Task: estimate the r²SCAN molecular dynamics result for a struck Sb lattice atom in AlSb (F-43m, no. 216) ([0.17 -1 0.01] recoil in a 144-atom cell at 0 K, 4-fold Al coordination, launched 48° from the vector to a bonded neighbour, initial line of flight passing 1.8 Å from the Al atom 4.8 Å ahead).
Answer: maximum kinetic energy of any atom other than the PKA at a recoil energy of 6.91 eV 1.0 eV, maximum kinetic energy of any atom other than the PKA at a recoil energy of 8.29 eV 0.9 eV, maximum kinetic energy of any atom other than the PKA at a recoil energy of 9.95 eV 0.8 eV, maximum kinetic energy of any atom other than the PKA at a recoil energy of 11.9 eV 1.0 eV, maximum kinetic energy of any atom other than the PKA at a recoil energy of 13.1 eV 1.2 eV and maximum kinetic energy of any atom other than the PKA at a recoil energy of 14.3 eV 1.1 eV

Task: estimate the r²SCAN molecular dynamics result for a struck N lattice atom in BN (F-43m, no. 216) ([-0.2 -1 -0.57] recoil in a 184-atom cell at 0 K, 4-fold B coordination, launched 29° from the vector to a bonded neighbour, initial line of flight passing 0.8 Å from the B atom 1.4 Å ahead).
Answer: maximum kinetic energy of any atom other than the PKA at a recoil energy of 11.9 eV 2.5 eV, maximum kinetic energy of any atom other than the PKA at a recoil energy of 17.2 eV 3.8 eV, maximum kinetic energy of any atom other than the PKA at a recoil energy of 24.8 eV 5.5 eV, maximum kinetic energy of any atom other than the PKA at a recoil energy of 29.7 eV 6.5 eV, maximum kinetic energy of any atom other than the PKA at a recoil energy of 32.6 eV 7.1 eV and maximum kinetic energy of any atom other than the PKA at a recoil energy of 35.7 eV 7.6 eV

Q: What does r²SCAN molecular dynamics give for a struck In lattice atom in InGaAs2 (CuAu-ordered ZB, knock-on atom with 4 As neighbours, 144-atom box at 0 K, near-[001] recoil (≈3° off), 50° off the nearest bond, undeflected path passing 2.0 Å from the As atom 1.7 Å ahead)?
A: The maximum kinetic energy of any atom other than the PKA at a recoil energy of 6.91 eV is 0.9 eV, the maximum kinetic energy of any atom other than the PKA at a recoil energy of 8.29 eV is 1.1 eV, the maximum kinetic energy of any atom other than the PKA at a recoil energy of 9.95 eV is 1.2 eV, the maximum kinetic energy of any atom other than the PKA at a recoil energy of 11.9 eV is 1.3 eV, the maximum kinetic energy of any atom other than the PKA at a recoil energy of 14.3 eV is 1.3 eV and the maximum kinetic energy of any atom other than the PKA at a recoil energy of 17.2 eV is 2.2 eV.

Q: What does r²SCAN molecular dynamics give for a recoiling P atom in InP (F-43m) (bonded to 4 In, 144-atom cell at 0 K, kicked along [-0.08 -1 -0.75], 33° from pointing at a bonded neighbour, on a line that passes 0.7 Å from the P atom 4.1 Å ahead)?
A: The maximum kinetic energy of any atom other than the PKA at a recoil energy of 17.2 eV is 2.7 eV.

Q: What does r²SCAN molecular dynamics give for a struck Ga lattice atom in GaP (F-43m, no. 216) ([-1 -0.72 0.65] recoil in a 144-atom cell at 0 K, 4-fold P coordination, launched 11° from the vector to a bonded neighbour, initial line of flight passing 0.5 Å from the P atom 2.3 Å ahead)?
A: The maximum kinetic energy of any atom other than the PKA at a recoil energy of 6.91 eV is 3.5 eV, the maximum kinetic energy of any atom other than the PKA at a recoil energy of 8.29 eV is 4.3 eV, the maximum kinetic energy of any atom other than the PKA at a recoil energy of 9.95 eV is 5.4 eV, the maximum kinetic energy of any atom other than the PKA at a recoil energy of 11.9 eV is 6.6 eV, the maximum kinetic energy of any atom other than the PKA at a recoil energy of 14.3 eV is 8.2 eV and the maximum kinetic energy of any atom other than the PKA at a recoil energy of 15.7 eV is 9.1 eV.

Q: What does r²SCAN molecular dynamics give for a struck W lattice atom in WS2 (2H polytype, coordinated by 6 S, 150-atom supercell, T = 0 K, r2SCAN+rVV10 lattice parameters, recoil direction about 3° from [-1010] and 38° from the direction to a bonded neighbor, impact parameter 1.5 Å with the S atom 1.9 Å ahead) (remark: may be off, as a trajectory didn't conserve energy well)?
A: The maximum kinetic energy of any atom other than the PKA at a recoil energy of 32.6 eV is 4.4 eV.

Task: estimate the r²SCAN molecular dynamics result for a struck Al lattice atom in AlF3 (α-AlF3, 6 F neighbours, 176-atom supercell at 0 K, PKA direction [-0.73 1 -0.27 0.68], 43° from the closest bond direction, impact parameter 0.8 Å with the F atom 3.6 Å ahead).
Answer: maximum kinetic energy of any atom other than the PKA at a recoil energy of 29.7 eV 3.1 eV

Task: estimate the r²SCAN molecular dynamics result for a struck Te lattice atom in Sb2Te3 (tetradymite-type (R-3m), 3-fold Sb coordination of the PKA, 140 atoms, 0 K, r2SCAN+rVV10 lattice constants, PKA launched ~3° from the bond vector to one neighbour, 3° from the nearest PKA→neighbour bond vector, polar angle 53° from c, passing 0.2 Å from the Sb atom 3.0 Å along its path).
Answer: maximum kinetic energy of any atom other than the PKA at a recoil energy of 32.6 eV 25.2 eV and maximum kinetic energy of any atom other than the PKA at a recoil energy of 35.7 eV 27.9 eV